* As4 Be1 Ge2 Zn1 [I-42m]: r2SCAN+rVV10 ρ 5.18 g/cm^3, E_compound − E_competing phases 14 meV atom⁻¹, crystal binding energy relative to isolated atoms 3.46 eV per atom
* La-Pd-Ga compound La3Pd4Ga7 [C2/m], (20-1) surface: r2SCAN work function φ 3.8 eV